First-principles data

## reaction MoCl5(g) + 2 SiHCl3(g) + 9/2 H2(g) → MoSi2(s) + 11 HCl(g)
r²SCAN+rVV10//rev-vdW-DF2 results
remark: this method missed its lab check, putting depositions too far uphill
E_elec(products) − E_elec(reactants): 4.00 eV
free energy change of the reaction at 200 °C, 1 bar of each gas: 1.72 eV
free energy change of the reaction at 300 °C, 1 bar of each gas: 1.24 eV
free energy change of the reaction at 400 °C, 1 bar of each gas: 0.78 eV

## net reaction Ir(CH2CHCH2)3(g) + 9NH3(g) = Ir(s) + 9HCN(g) + (33/2)H2(g)
rev-vdW-DF2 results
remark: this method missed its lab check, putting depositions too far uphill
E_elec(products) − E_elec(reactants): 18.14 eV
free energy change of the reaction at 200 °C, 1 bar of each gas: 4.64 eV
free energy change of the reaction at 300 °C, 1 bar of each gas: 2.60 eV
free energy change of the reaction at 400 °C, 1 bar of each gas: 0.52 eV

## reaction Rh(acac)(cod)(g) + 11 (CH3)2NNH2(g) → Rh(s) + 11 CH3NCH2(g) + 11 HCN(g) + 2 CO(g) + 41/2 H2(g), acac: acetylacetonate, cod: 1,5-cyclooctadiene
optB88-vdW//rev-vdW-DF2 results
remark: this method missed its lab check, putting depositions too far uphill
E_elec(products) − E_elec(reactants): 22.38 eV
free energy change of the reaction at 200 °C, 1 bar of each gas: -6.31 eV
free energy change of the reaction at 300 °C, 1 bar of each gas: -11.04 eV
free energy change of the reaction at 400 °C, 1 bar of each gas: -15.83 eV

## the reaction Ru(EtCp)2(g) + 28 O3(g) → Ru(s) + 14 CO2(g) + 9 H2(g) + 28 O2(g)
rev-vdW-DF2 results
remark: this method missed its lab check, putting depositions too far uphill
E_elec(products) − E_elec(reactants): -91.02 eV
free energy change of the reaction at 200 °C, 1 bar of each gas: -106.45 eV
free energy change of the reaction at 300 °C, 1 bar of each gas: -109.43 eV
free energy change of the reaction at 400 °C, 1 bar of each gas: -112.38 eV

## the reaction Ti(CH3)2Cp2(g) + 7/2 [AlCl3]2(g) + 17/2 H2(g) → Al3Ti(s) + 2 AlCp(g) + 2 Al(CH3)Cl2(g) + 17 HCl(g)
r²SCAN+rVV10//rev-vdW-DF2 results
remark: this method missed its lab check, putting depositions too far uphill
E_elec(products) − E_elec(reactants): 24.77 eV
free energy change of the reaction at 200 °C, 1 bar of each gas: 18.43 eV
free energy change of the reaction at 300 °C, 1 bar of each gas: 17.16 eV
free energy change of the reaction at 400 °C, 1 bar of each gas: 15.91 eV

## overall reaction MoF5(g) + (5/3) (CH3)3CNH2(g) → Mo(s) + (5/3) CH3C(CH2)CH3(g) + (5/6) N2(g) + 5 HF(g)
optB88-vdW//rev-vdW-DF2 results
remark: this method missed its lab check, putting depositions too far uphill
E_elec(products) − E_elec(reactants): 3.43 eV
free energy change of the reaction at 200 °C, 1 bar of each gas: -0.08 eV
free energy change of the reaction at 300 °C, 1 bar of each gas: -0.74 eV
free energy change of the reaction at 400 °C, 1 bar of each gas: -1.40 eV

## the reaction Ru(acac)2(CO)2(g) + 10 SiHCl3(g) → RuSi(s) + 5 SiCl4(g) + 4 SiCl2(g) + 5 C2H2(g) + 2 CO(g) + 2 H2(g) + 2 HCl(g) + 4 H2O(g), acac: acetylacetonate
RPBE//rev-vdW-DF2 results
remark: this method missed its lab check, putting depositions too far uphill
E_elec(products) − E_elec(reactants): 17.77 eV
free energy change of the reaction at 200 °C, 1 bar of each gas: 7.75 eV
free energy change of the reaction at 300 °C, 1 bar of each gas: 5.83 eV
free energy change of the reaction at 400 °C, 1 bar of each gas: 3.92 eV

## reaction 2 Ir(CH2CHCH2)(CO)3(g) + 9 Al(CH3)3(g) → Ir2Al9(s) + 33/2 C2H2(g) + 6 CO(g) + 29 H2(g)
optB88-vdW//rev-vdW-DF2 results
remark: this method missed its lab check, putting depositions too far uphill
E_elec(products) − E_elec(reactants): 47.60 eV
free energy change of the reaction at 200 °C, 1 bar of each gas: 18.79 eV
free energy change of the reaction at 300 °C, 1 bar of each gas: 14.05 eV
free energy change of the reaction at 400 °C, 1 bar of each gas: 9.25 eV

## reaction Ti(C6H6)2(g) + 2 SiH3CH3(g) → TiSi2(s) + 7/3 C6H6(g) + 5 H2(g)
rev-vdW-DF2 results
remark: this method missed its lab check, putting depositions too far uphill
E_elec(products) − E_elec(reactants): -0.33 eV
free energy change of the reaction at 200 °C, 1 bar of each gas: -2.93 eV
free energy change of the reaction at 300 °C, 1 bar of each gas: -3.38 eV
free energy change of the reaction at 400 °C, 1 bar of each gas: -3.84 eV

## reaction Co(Me-amd)2(g) + Al(CH3)3(g) → CoAl(s) + 2 CH3CN(g) + 5/2 C2H4(g) + 2 HCN(g) + 9/2 H2(g), Me-amd: N,N'-dimethylacetamidinate
RPBE//rev-vdW-DF2 results
remark: this method missed its lab check, putting depositions too far uphill
E_elec(products) − E_elec(reactants): 3.97 eV
free energy change of the reaction at 200 °C, 1 bar of each gas: -2.75 eV
free energy change of the reaction at 300 °C, 1 bar of each gas: -3.90 eV
free energy change of the reaction at 400 °C, 1 bar of each gas: -5.05 eV

## reaction Co(tmeda)Cl2(g) + 3/2 Si2H6(g) → CoSi2(s) + tmeda(g) + SiCl2(g) + 9/2 H2(g), tmeda: tetramethylethylenediamine
r²SCAN+rVV10//rev-vdW-DF2 results
remark: this method missed its lab check, putting depositions too far uphill
E_elec(products) − E_elec(reactants): -0.25 eV
free energy change of the reaction at 200 °C, 1 bar of each gas: -2.65 eV
free energy change of the reaction at 300 °C, 1 bar of each gas: -3.09 eV
free energy change of the reaction at 400 °C, 1 bar of each gas: -3.53 eV

## reaction 1/2 [NiCl2]2(g) + 3 SiH3N(CH3)2(g) → NiSi2(s) + 3 CH3NCH2(g) + SiCl2(g) + 6 H2(g)
RPBE//rev-vdW-DF2 results
remark: this method missed its lab check, putting depositions too far uphill
E_elec(products) − E_elec(reactants): 1.90 eV
free energy change of the reaction at 200 °C, 1 bar of each gas: -2.54 eV
free energy change of the reaction at 300 °C, 1 bar of each gas: -3.31 eV
free energy change of the reaction at 400 °C, 1 bar of each gas: -4.09 eV

## the reaction 2 Ni(CH2CHCH2)Cp(g) + SiHCl3(g) + 3 H2(g) → Ni2Si(s) + 2 CpH(g) + 2 CH3CHCH2(g) + 3 HCl(g)
RPBE//rev-vdW-DF2 results
remark: this method missed its lab check, putting depositions too far uphill
E_elec(products) − E_elec(reactants): -1.60 eV
free energy change of the reaction at 200 °C, 1 bar of each gas: -2.36 eV
free energy change of the reaction at 300 °C, 1 bar of each gas: -2.58 eV
free energy change of the reaction at 400 °C, 1 bar of each gas: -2.79 eV